Computed values

At the HSE06 + spin-orbit coupling level, holes in triclinic InPSe3S (space group P1) shows a maximum S²σ/τ at 300 K of 14 ×10¹⁰ W/(m K² s), a maximum S²σ/τ at 600 K of 30 ×10¹⁰ W/(m K² s) and a maximum S²σ/τ at 900 K of 38 ×10¹⁰ W/(m K² s). According to hybrid DFT (HSE06), holes in monoclinic Ca3Ge2As4 (space group P2_1/c) has a maximum S²σ/τ at 300 K of 3.9 ×10¹⁰ W/(m K² s), a maximum S²σ/τ at 600 K of 10 ×10¹⁰ W/(m K² s) and a maximum S²σ/τ at 900 K of 16 ×10¹⁰ W/(m K² s). At the r2SCAN + spin-orbit coupling level, holes in monoclinic Li2HfO3 (space group C2/c) shows a maximum S²σ/τ at 300 K of 16 ×10¹⁰ W/(m K² s), a maximum S²σ/τ at 600 K of 36 ×10¹⁰ W/(m K² s) and a maximum S²σ/τ at 900 K of 45 ×10¹⁰ W/(m K² s). At the HSE06 + spin-orbit coupling level, holes in rhombohedral Ag4SnP10 (space group R3m) shows a maximum power factor per unit relaxation time (PF/τ) for Seebeck magnitudes ≥ 100 μV/K at 900 K of 13 ×10¹⁰ W/(m K² s). At the HSE06 + spin-orbit coupling level, holes in Nb2FePtSn2 (space group I-42d) shows a maximum S²σ/τ at 300 K of 18 ×10¹⁰ W/(m K² s), a maximum S²σ/τ at 600 K of 43 ×10¹⁰ W/(m K² s) and a maximum S²σ/τ at 900 K of 67 ×10¹⁰ W/(m K² s). According to HSE06 + spin-orbit coupling, holes in monoclinic YAl3O6 (space group C2/c) has a maximum S²σ/τ at 300 K of 9.6 ×10¹⁰ W/(m K² s), a maximum S²σ/τ at 600 K of 17 ×10¹⁰ W/(m K² s) and a maximum S²σ/τ at 900 K of 20 ×10¹⁰ W/(m K² s). According to r2SCAN + spin-orbit coupling, holes in orthorhombic BaSc2S4 (space group Pnma) has a maximum power factor per unit relaxation time (PF/τ) for Seebeck magnitudes ≥ 100 μV/K at 300 K of 5.2 ×10¹⁰ W/(m K² s). According to r2SCAN + spin-orbit coupling, holes in defect chalcopyrite CdIn2Te4 has a maximum power factor per unit relaxation time (PF/τ) for Seebeck magnitudes ≥ 100 μV/K at 300 K of 6.0 ×10¹⁰ W/(m K² s). At the HSE06 + spin-orbit coupling level, mobile electrons in hexagonal Y3CuGeS7 (space group P6_3) shows a maximum S²σ/τ at 300 K of 21 ×10¹⁰ W/(m K² s), a maximum S²σ/τ at 600 K of 37 ×10¹⁰ W/(m K² s) and a maximum S²σ/τ at 900 K of 41 ×10¹⁰ W/(m K² s). At the HSE06 + spin-orbit coupling level, holes in pyrite-type ZnSe2 shows a maximum S²σ/τ at 300 K of 17 ×10¹⁰ W/(m K² s), a maximum S²σ/τ at 600 K of 43 ×10¹⁰ W/(m K² s) and a maximum S²σ/τ at 900 K of 68 ×10¹⁰ W/(m K² s). At the r2SCAN + spin-orbit coupling level, holes in rhombohedral ordered CaSe0.5S0.5 (space group R-3m) shows a maximum power factor per unit relaxation time (PF/τ) for Seebeck magnitudes ≥ 100 μV/K at 300 K of 5.2 ×10¹⁰ W/(m K² s). At the HSE06 + spin-orbit coupling level, mobile electrons in orthorhombic BiScO3 (space group Pnma) shows a maximum S²σ/τ at 300 K of 19 ×10¹⁰ W/(m K² s), a maximum S²σ/τ at 600 K of 37 ×10¹⁰ W/(m K² s) and a maximum S²σ/τ at 900 K of 45 ×10¹⁰ W/(m K² s).